| compound | symmetry | case | method | remark | result |
|---|---|---|---|---|---|
| Ba4Hf3O10 | I4/mmm | at 8 GPa | WC | - | computed smallest direct gap 3.632 eV |
| wurtz-stannite Cu2ZnSiS4 | - | ε = +2.25% along [001], all other strain components zero | r²SCAN | - | energy relative to the unstrained cell 4.818 meV/atom; uniaxial stress, positive in tension 3.767 GPa |
| chalcopyrite-type CuPN2 | - | ε = -3.6% along [001], all other strain components zero | HISS | - | computed smallest direct gap 4.353 eV |
| InAgSn8 | C222 | on the lattice of AgAuSn8 | GGA-PBEsol | without LO-TO splitting | highest zone-center phonon 163 cm⁻¹ |